| Formula | System | Functional | Remark | Log10 of the uptake rate on W(110) over that on SiO2 (250 °C) |
|---|---|---|---|---|
| clean W(110) vs. amorphous SiO$_{2}$ with 4.1 OH/nm² | initial uptake of MoOCl4 after the inhibitor (dimethylamino)trimethylsilane (100 Pa; a full layer wherever it stays), p$_{precursor}$ = 10 Pa | transition-state theory on optB88-vdW//r2SCAN+rVV10 (no better than guessing on published processes) | r2SCAN+rVV10 missed its lab check on sticking probabilities; first steps on ideal surfaces, not a film's selectivity; one patch of a glass that a learned potential made; the slab has a lower form; this approach missed its lab check on selectivity; uptake on W(110) may be too high | 17.4 |